Within MS-B86bl, an Au atom occupying a Te lattice site in tellurium trioxide in R$\bar{3}$c, #167 (x_Au = 12.5%) is found to have a net μ_spin per cell of 0.999 μB and a largest local magnetic moment (spin contribution) of 0.124 μB. Within DFT-HSE06, a SrO3(100) slab in Aea2 (8.8 Å slab) is found to have a surface energy of 0.5 J m-2. Within r2SCAN+SOC, a Zr5S2(001) slab in C2/c (15.9 Å slab) is found to have a vacuum work function of 3.5 eV. Within DFT-PBEsol, CoPd4Pt4 in Cm is found to have a density of 16.25 g/cm^3, an average nearest-neighbor distance of 2.682 Å, a lattice constant a of 11.59 Å, a lattice constant b of 3.850 Å, a lattice constant c of 8.194 Å and a conventional-cell β of 135.0 °. The (11-20) surface of HgZn2S2Se in R3m (3.9 Å film) was studied in DFT-PBEsol, where its ionization potential equals 6.0 eV. Mg2Zn4GeO8 in I4/mmm was studied in SCAN+rVV10, where its mean atomic volume equals 10 Å3/atom. Mg3Sc3Pd2Au in P-62m was studied in DFT-PBEsol (remark: without LO-TO splitting), where its highest Γ-point phonon frequency equals 314 1/cm. Within PET-OMat-S (machine-learned potential), a CuCd2InS4(100) slab in I-42m (5.6 Å slab) is found to have a surface energy of 0.7 J m-2.